compound  system  method  remark  Ga 2p3/2 BE shift from the substrate signal [eV]
OH-terminated amorphous InGaZnO4 (6.9 OH nm⁻²)  surface Ga atom (bonded to 4 O, and to O of the adsorbate; 1.1 Å below the adsorbate-free surface's top heavy atom) beside the adsorbed product of the step O-WF5* + H2O → O-WF4(OH)* + HF (earlier: WF6 binds at O-H and loses F as HF), areal coverage of 0.86 per square nanometer  HSE06 ΔSCF on r²SCAN+rVV10 geometries  its lab check passed, but had no case like this; one small patch, and a learned potential made the glass; the surface is metastable, as it has a lower form; the product may have lower forms  0.66